Computed values

intermetallic MnFe2Pt (space group I-4m2), keeping the MoFe2Pt lattice by hybrid DFT (HSE06) -> calculated band-gap energy 0.0 eV
B4 C1 Cl6 O1 (space group R3m), [11-20], [0001] shear strain component = +3% by CAM-B3LYP -> calculated minimum direct band gap 8.606 eV
Bi1 F1 Pb1 Se2 (space group P4/nmm), keeping the BaBiSe2F lattice by DFT (PBEsol) -> harmonic mean of the directional hole effective masses 0.462 m₀, optical transition energy (median) 2.015 eV
Pd4AuIn (space group C2/m), +1.6% biaxial strain in the (001) plane by DFT (r2SCAN) -> a 9.074 angstrom, lattice parameter b 4.013 angstrom, length of lattice vector c 5.702 angstrom, density 12.54 g cm⁻³, average nearest-neighbor distance ⟨d_NN⟩ 2.821 angstrom, shortest In–neighbor distance in the first coordination shell 2.821 angstrom
Cd1 Mg1 S1 Te1 (space group Amm2) by DFT (r2SCAN) (remark: doubtful: it relaxed to a cell whose proportions differ from the given one's by over 8%) -> average volume per atom 25 Å³/atom
BaH4O2Br2 (space group C2/m) by hybrid DFT (HSE06) -> calculated minimum direct band gap 6.091 eV
As1 Ru1 Te1 (space group P21) by hybrid DFT (HSE06) -> CBM effective mass 2.43 m₀
Hf2 Se4 Te2 Zr1 (space group P-3m1) by PET-MAD-S 1.6 (machine-learned potential) (remark: doubtful: it includes the strain energy of another functional's geometry) -> ΔH_f -1.4 eV atom⁻¹
intermetallic PdAgZnIn (space group F-43m) by DFT (LDA) -> mean density of states in a window of roughly ±0.2 eV centred on E_F 0.287 states/eV per atom, Fermi velocity averaged over the Fermi surface 12.23 10⁵ m/s
intermetallic RhIn2 (space group I4/mcm) by MACE-MPA-0 (machine-learned potential) -> ΔH_f -0.4 eV atom⁻¹
Cd2 Hg1 Se1 Te3 Zn1 (space group Pmm2) by PET-OMat-S (machine-learned potential) -> average volume per atom 33 Å³/atom
Cs3AuGe4 (cesium gold germanide) (space group Pmmn) by DFT (LDA) (remark: doubtful: it includes the strain energy of another functional's geometry) -> ΔH_f -0.3 eV atom⁻¹
ZnV2O4 (zinc vanadium oxide) (space group R3m), antiferromagnetic order between adjacent (11-20) planes by vdW-DF2 (remark: doubtful: the cells may be in different spin or electronic states, so their differences needn't come from the stated change) -> mean density of states in a window of roughly ±0.4 eV centred on E_F 0.398 states/eV per atom, DOS spin polarization near E_F 25.68 %, largest local magnetic moment (spin contribution) 1.257 μB [measured: ZnV2O4 (spinel): ordered moment 0.6 μB (for V, approximate, below Néel temperature)]
CoReS4 (cobalt rhenium sulfide) (space group Cmmm) by DFT (r2SCAN) -> average volume per atom 17 Å³/atom
Cd6 S5 Te1 (space group R3), +1% strain along the [1-100] axis, no transverse cell relaxation by DFT (PBEsol) -> calculated minimum direct band gap 0.827 eV
Al3 As3 Ga1 Sb1 (space group P3m1) by DFT (r2SCAN) -> calculated minimum direct band gap 0.341 eV
As1 Ga3 N2 (space group R3) by DFT (PBEsol) -> average volume per atom 15 Å³/atom
α-niobium dioxide, (001) plane strained biaxially by +1%, remaining dimensions unchanged by hybrid DFT (HSE06) -> calculated band-gap energy 1.4 eV [measured: unstrained NbO2 (I41/a): band gap 0.88 eV]
MgFeRh4Al2 (space group P4/mmm) by MACE-MPA-0 (machine-learned potential) -> G_H 94.02 GPa, Young's modulus (Voigt–Reuss–Hill average) 241.5 GPa, elastic stiffness c11 322.7 GPa, elastic stiffness c12 109.3 GPa, elastic stiffness c13 132.9 GPa, elastic stiffness c33 282.9 GPa
V7Ga2O6 (space group C2/m) by hybrid DFT (HSE06) -> calculated band-gap energy 0.0 eV
intermetallic CsBe4Bi3 (space group P4/mmm) by DFT (r2SCAN) -> bulk modulus K 33 GPa
Y3CuSnSe7 (yttrium copper tin selenide) (space group P63) by hybrid DFT (HSE06) -> calculated minimum direct band gap 2.003 eV
intermetallic Ni2Au3CuSn6 (space group P-31c) by DFT (r2SCAN) -> mean density of states in a window of roughly ±0.4 eV centred on E_F 0.379 states/eV per atom
intermetallic Co2PtFe8 (space group C2/m) by DFT (PBEsol) -> ΔH_f 0.0 eV atom⁻¹
Ge1 S3 (space group P21/m) by rev-vdW-DF2 -> ΔH_f -0.2 eV atom⁻¹
Mg2HfTiN4 (magnesium hafnium titanium nitride) (space group P1) by PET-OMAD-S (machine-learned potential) -> G_H 141.9 GPa, Young's modulus (Voigt–Reuss–Hill average) 339.4 GPa, highest zone-center phonon frequency of the computed cell 703.1 cm⁻¹, Poisson's ratio (Hill) 0.196, isotropic aggregate V_P 7.546 km s⁻¹, transverse sound velocity v_t of the polycrystalline aggregate 4.642 km s⁻¹
MgAg2SnSe4 (magnesium silver tin selenide) (space group I-42m) by DFT (PBEsol) -> ΔH_f -0.4 eV atom⁻¹
Ba2Cu2Cd2Te5 (barium copper cadmium telluride) (space group P1), P1 ordered phase, 56% dissimilar pairs by DFT (r2SCAN) (remark: doubtful: it includes the strain energy of another functional's geometry) -> ΔH_f -0.9 eV atom⁻¹
intermetallic Fe2PtMnNi4 (space group P4/mmm) by DFT (PBEsol) (remark: doubtful) -> magneto-crystalline anisotropy energy per atom (positive values indicate an easy axis) -0.397 meV atom⁻¹, MAE density (easy axis if positive) -5.538 MJ/m³
intermetallic Fe5Ni6Al (space group Immm), under uniaxial strain of -0.75% in the [001] direction by PBEsol+DMFT -> largest local d moment surviving at long times in the paramagnet 2.139 μB, instantaneous d-shell moment (maximum over sites) 2.531 μB
Ca2 Cu3 Ge2 P2 Pd1 (space group C2), biaxially strained by +1.6% in the (001) plane by DFT (PBEsol) -> average volume per atom 17 Å³/atom
Ge2 Ni2 Ru5 Si2 (space group P3m1) by DFT (PBEsol) -> mean density of states in a window of roughly ±0.4 eV centred on E_F 0.797 states/eV per atom